Simulation summary

Within harmonic transition-state theory on RPBE//rev-vdW-DF2, the decomposition of *CH3OH to *CH3 and *OH on CH2CHCH2-modified Rh(111) (CH2CHCH2 coverage 3.0 nm⁻²) (cell cross-section 1.01 nm^2) (remark: a lower path, on which other bonds change too, may exist) is found to have a log10 of the reverse rate coefficient in s⁻¹ per surface site at 300 °C, for unit coverages of the reacting species of -3.8 and a log10 of the reactive sticking coefficient at 300 °C, neglecting site blocking by the layer of -25.6.

Within harmonic transition-state theory on rev-vdW-DF2, the reaction Mo(PhEt)2* + O* → Mo(PhEt)* + cyclo[C(CH2CH3)(O)CHCHCHCHCH]* on Mo(110) (PhEt: ethylbenzene) (remark: this method missed its lab check on barriers; an adsorbate's ring lies on the surface, and has nearly left its metal; the path may rise further; only an estimate, as no saddle converged) is found to have a log10 of the reverse rate coefficient in s⁻¹ per surface site at 300 °C, for unit coverages of the reacting species of -13.5.

Within harmonic transition-state theory on rev-vdW-DF2, the reaction of adsorbed H2O with adsorbed F to give adsorbed HF and adsorbed OH on Ru(0001) pre-covered with 11.8 F atoms per nm² (cell cross-section 1.02 nm^2) (remark: this method missed its lab check on clean surfaces' barriers; an adsorbed state may be short-lived) is found to have a log10 of the reverse rate coefficient in s⁻¹ per surface site at 300 °C, for unit coverages of the reacting species of 8.0.

Within harmonic transition-state theory on r²SCAN+rVV10//rev-vdW-DF2, the reaction Hf(cyclo[CCHCHCHCH])Cl3* → HfCl3* + cyclo[CCHCHCHCH]* on Si-terminated HfSi(210) (axes b < c < a) (remark: the same calculation in rev-vdW-DF2 missed its lab check on barriers; the saddle has no imaginary mode on a rigid slab) is found to have a log10 of the reverse rate coefficient in s⁻¹ per surface site at 300 °C, for unit coverages of the reacting species of 8.0.

the fragmentation of surface-bound SiI3OCH(CH3)2 into surface-bound CH3CH(CH3)O and SiI3 on the Si-terminated (021) plane of C49-type TiSi2 (a shortest, b longest) was studied in harmonic transition-state theory on RPBE//rev-vdW-DF2 (remark: the surface itself rearranges; an adsorbate has partly split; only an estimate, as no saddle converged; further bonds break past the saddle), where its log10 of the reverse rate coefficient in s⁻¹ per surface site at 300 °C, for unit coverages of the reacting species equals 2.1.

the reaction Mo(HBr)(NH)Br3* → Mo(NH)Br3* + HBr* on Mo/N-terminated β-Mo2N(001) was studied in harmonic transition-state theory on r²SCAN+rVV10//rev-vdW-DF2 (remark: the same calculation in rev-vdW-DF2 missed its lab check on barriers; the program warned about an electronic state), where its log10 of the reverse rate coefficient in s⁻¹ per surface site at 300 °C, for unit coverages of the reacting species equals 5.3.

Within harmonic transition-state theory on rev-vdW-DF2, SiHCl3* → SiHCl2* + Cl*, Co/Si-terminated CoSi(100), 3.2 Me-amd nm⁻² precoverage (1.56 nm² cell, Me-amd: N,N'-dimethylacetamidinate) (remark: this method missed its lab check on clean surfaces' barriers; the layer rearranges into a lower form than its reference; the layer has a lower arrangement that the search missed; the barrier may be too low, as DFT didn't follow the whole path) is found to have a log10 of the reverse rate coefficient in s⁻¹ per surface site at 300 °C, for unit coverages of the reacting species of 4.9.

Within harmonic transition-state theory on r²SCAN+rVV10//rev-vdW-DF2, Co(CH3N(CH3)CH2CHN(CH3)CH3)Cl2(ad) → CoCl2(ad) + CH3N(CH3)CH2CHN(CH3)CH3(ad) on CoSi2(111) (Si-terminated) (remark: the same calculation in rev-vdW-DF2 missed its lab check on barriers) is found to have a log10 of the reverse rate coefficient in s⁻¹ per surface site at 300 °C, for unit coverages of the reacting species of 7.0.

the reaction SiH3Cl* → SiH3* + Cl* on Si-terminated tetragonal MoSi2(112) precovered with 4.0 N(CH3)2 per nm² (1.24 nm² cell) was studied in harmonic transition-state theory on rev-vdW-DF2 (remark: this method missed its lab check on clean surfaces' barriers; an adsorbed state may be short-lived; the barrier may be too low, as DFT didn't follow the whole path), where its log10 of the reverse rate coefficient in s⁻¹ per surface site at 300 °C, for unit coverages of the reacting species equals -4.3.

the reaction Si3H8* → SiH3SiH2SiH2* + H* on Ni/Si-terminated NiSi(111) precovered with 8.6 CO per nm² (1.16 nm² cell) was studied in harmonic transition-state theory on RPBE//rev-vdW-DF2 (remark: the surface itself rearranges; the layer rearranges into a higher form than its reference, and a lower one may exist; the saddle is mainly another motion than the bond's breaking), where its log10 of the reverse rate coefficient in s⁻¹ per surface site at 300 °C, for unit coverages of the reacting species equals -3.2 and its log10 of the reactive sticking coefficient at 300 °C, neglecting site blocking by the layer equals -21.0.

the reaction SiHF3* → SiHF2* + F* on Si-terminated Mo5Si3(110) was studied in harmonic transition-state theory on RPBE//rev-vdW-DF2, where its log10 of the reverse rate coefficient in s⁻¹ per surface site at 300 °C, for unit coverages of the reacting species equals -2.0 and its log10 of the reactive sticking coefficient at 300 °C equals -14.7.

the reaction Ir(MeCp)(cod)* → Ir(cyclo[CCH2CH2CHCHCH2CH2CH])(MeCp)* + H* on Ir(111) (cod: 1,5-cyclooctadiene) was studied in harmonic transition-state theory on rev-vdW-DF2 (remark: this method missed its lab check on barriers; an adsorbate's ring lies on the surface, and has nearly left its metal; no saddle was found on the path), where its log10 of the reverse rate coefficient in s⁻¹ per surface site at 300 °C, for unit coverages of the reacting species equals -11.8.